Calculated properties

## In2O3 (amorphous), O atom (bonded to 4 In; 2.71 Å from the defect) at an O vacancy (charge +2; the missing O was bonded to 4 In; nearest metals In at 1.9 Å, In at 2.3 Å, In at 2.6 Å, In at 2.8 Å and In at 3.0 Å)
r2SCAN meta-GGA results
remark: such values missed their lab check; a learned potential made the glass
quadrupole coupling C_Q of ¹⁷O: 3.24 MHz
field-gradient asymmetry η: 0.52

## CO2/hydroxylated m-HfO2(-111), OH density 2.3 nm⁻² terminal and 2.3 nm⁻² bridging, coverage 0.76 per nm², reacted: CHO3 (with OH from the surface, on Hf)
ωB97M-V//r2SCAN+rVV10 results
remark: not checked against measurements; other products may be lower
reactive adsorption energy from the gas (negative if exothermic): -1.27 eV

## SiOCH model surface of methylated a-SiO2 (2.8 Si-CH3/nm², 1.4 OH/nm²), Si3H8 adsorbed, in-plane cell area 1.45 nm², pressure of the gas 10 Pa
transition-state theory on rev-vdW-DF2//r2SCAN+rVV10 results
remark: not checked against measurements; one patch of a glass that a learned potential made; the slab may have a lower form
log10 of the equilibrium fractional coverage by the intact molecule, ignoring reactions (250 °C): -8.7

## TiN [Fm-3m], (553) surface, unreconstructed, vicinal to N-ended (111), lowest-energy edge termination in PBEsol at midway chemical potentials, whose least coordinated atom is N with 3 neighbours, with 0.67 fewer N atoms per period than the crystal and its terraces would have
DFT (PBEsol) results
remark: not checked against measurements
work function: 5.3 eV
observed: TiN (Fm-3m): work function 3.74 eV (approximate value)

## bare W(110), reaction [CHO2]* + Hf(NMe2)4 → NMe2* + [CHO2]Hf(NMe2)3* (Hf(NMe2)4 = tetrakis(dimethylamido)hafnium) at a full inhibitor layer of HCOOH (bound by HCOOH → CHO2* + ½ H2; 7.4 per nm²), 1.48 nm² cell
r2SCAN+rVV10 results
remark: not checked against measurements; from a constrained structure, not a true saddle
transition-state energy (relative to the separated reactants): 3.92 eV
activation barrier (from the adsorbed state): 5.14 eV

## Au3Zn [Cmce], r2SCAN structure, axes c < b < a
LAK + Boltzmann transport with a constant mean free path results
remark: not checked against measurements
transverse orbital magnetoresistance Δρ/ρ (averaged over three axes, with field times mean free path at 100 T nm): 7.0 %
transverse orbital magnetoresistance Δρ/ρ (averaged over three axes, with field times mean free path at 1000 T nm): 120 %
longitudinal orbital magnetoresistance Δρ/ρ (averaged over three axes, with field times mean free path at 100 T nm): 3.6 %
longitudinal orbital magnetoresistance Δρ/ρ (averaged over three axes, with field times mean free path at 1000 T nm): 47 %

## amorphous Si3N4 with 4.3 NH2 and 4.3 NH per nm², reaction Mo(MeCp)(CO)2(NO) → Mo(MeCp)(CO)(NO)* + CO (Mo(MeCp)(CO)2(NO) = dicarbonyl(methylcyclopentadienyl)(nitrosyl)molybdenum), 1.16 nm² cell
r2SCAN+rVV10 results
remark: one patch of a glass that a learned potential made; the slab has a lower form
Bader charge of the reacting N atom at the transition state: -1.87 e
Bader charge of the reacting Mo atom at the transition state: 1.64 e
Bader charge of the reacting C atom at the transition state: 1.03 e

## amorphous multicomponent oxide with In, Ga and Zn cations in a mole ratio of 1:4:1, O atom (neighbours Ga at 1.83 Å (which has 4 O), Ga at 1.87 Å (4 O), Ga at 2.02 Å (6 O); 3.39 Å from the defect) at an O vacancy (charge +2; the missing O was bonded to 1 In and 2 Ga; nearest metals Ga at 2.6 Å, In at 2.7 Å, Ga at 3.1 Å, Ga at 3.3 Å and Zn at 3.4 Å)
r2SCAN ΔSCF results
remark: not checked against measurements; a learned potential made the glass; includes a lasting rearrangement of the glass; without the cell's charged background, about 0.2 eV higher per unit of positive charge
core-level O 1s binding-energy shift (relative to its element's mean in the defect-free film): 0.17 eV